[r²SCAN+rVV10] Zn2AsCl in I-42d, tetragonal, (101)-oriented surface: surface energy σ = 0.4 J/m^2
[DFT-r2SCAN] BiInO3 (bismuth indium oxide) in Pna2_1, orthorhombic, (310)-oriented surface: surface energy σ = 0.8 J/m^2
[rev-vdW-DF2] BiTe2 (bismuth telluride) in P-3m1, trigonal, (10-10)-oriented surface: surface energy σ = 0.3 J/m^2
[DFT-r2SCAN] TaMo3N6 (tantalum molybdenum nitride) in P6_3/mcm, hexagonal, (11-22)-oriented surface: surface energy σ = 2.2 J/m^2
[DFT-r2SCAN] ordered Ge0.4375Si0.5625 in P1, triclinic, (011)-oriented surface (remark: may be polar): surface energy σ = 1.4 J/m^2
[DFT-r2SCAN] Zn22Be3S24 (zinc beryllium sulfide) in P1, triclinic, (01-1)-oriented surface: surface energy σ = 0.5 J/m^2
[DFT-r2SCAN] BaPtSi3 (barium platinum silicide) in I4mm, tetragonal, (110)-oriented surface: surface energy σ = 0.8 J/m^2
[DFT-r2SCAN] ScHfN2 in P4/mmm, (001) surface: surface energy σ = 1.6 J/m^2
[DFT-r2SCAN] BeTiN2 (beryllium titanium nitride) in P3m1, trigonal, (01-11)-oriented surface (remark: may be polar): surface energy σ = 1.6 J/m^2
[DFT-r2SCAN] PbBe3O4 (lead beryllium oxide) in Ama2, orthorhombic, (111)-oriented surface: surface energy σ = 0.9 J/m^2
[r²SCAN+U] La2NiHfO6 in P21/c, (100) surface: surface energy σ = 1.4 J/m^2
[DFT-r2SCAN] Ti3NbGaGe7 (titanium niobium gallium germanide) in Imm2, orthorhombic, (112)-oriented surface: surface energy σ = 1.3 J/m^2